Simulation summary

Formula  System  Functional  E_strained − E_unstrained [meV/atom]  2D uniaxial stress σ (positive in tension) [N/m]
BiS₃Sb  two-dimensional (2D) nanosheet, +0.75% uniaxial strain in its plane, at right angles to a shortest lattice vector  DFT (PBE)  0.328  0.521